Simulation summary

Within DFT-r2SCAN, TaW4 [I4/m] is found to have a Re(ε) at 633 nm of -1.8 and an imaginary part of the relative permittivity at 633 nm of 24.
SrCaZn2 [Fm-3m] was studied in DFT-r2SCAN, where its Re(ε) at 633 nm equals -5.7 and its imaginary part of the relative permittivity at 633 nm equals 13.
Within DFT-r2SCAN, Ir1 N1 Ti6 [P-1] is found to have a Re(ε) at 633 nm of 3.5 and an imaginary part of the relative permittivity at 633 nm of 26.
As1 Bi3 La8 Te4 [R-3m] was studied in r2SCAN+rVV10, where its Re(ε) at 633 nm equals 8.5 and its imaginary part of the relative permittivity at 633 nm equals 5.3.
Within DFT-r2SCAN, Pd8SbTe2 [C2/m] is found to have a Re(ε) at 633 nm of -4.7 and an imaginary part of the relative permittivity at 633 nm of 17.
Mg1 Pt1 Rh1 Zr1 [F-43m] was studied in DFT-r2SCAN, where its Re(ε) at 633 nm equals 1.0 and its imaginary part of the relative permittivity at 633 nm equals 9.2.
Ti2Ni12P7 [P-6] was studied in DFT-r2SCAN, where its Re(ε) at 633 nm equals 1.7 and its imaginary part of the relative permittivity at 633 nm equals 17.
Au2ZnIn2 [Pmmn] was studied in DFT-r2SCAN, where its Re(ε) at 633 nm equals -17 and its imaginary part of the relative permittivity at 633 nm equals 21.
Within DFT-r2SCAN, Ga2 La1 Mg1 Pd1 [Imm2] is found to have a Re(ε) at 633 nm of -5.5 and an imaginary part of the relative permittivity at 633 nm of 21.
Be2 Si2 Yb1 [P4/nmm] was studied in DFT-r2SCAN, where its Re(ε) at 633 nm equals 1.5 and its imaginary part of the relative permittivity at 633 nm equals 21.
Nb2MnRh3 [Cmmm] was studied in DFT-r2SCAN, where its Re(ε) at 633 nm equals 7.0 and its imaginary part of the relative permittivity at 633 nm equals 36.
Within DFT-r2SCAN, LaZn3 [Pmmn] is found to have a Re(ε) at 633 nm of -1.4 and an imaginary part of the relative permittivity at 633 nm of 19.